{"compound": "CaRh2O6", "space_group": "P-31m", "method": "r²SCAN", "nearest neighbours (Rh–O) [Å]": 1.94, "nearest neighbours (Ca–O) [Å]": 2.37}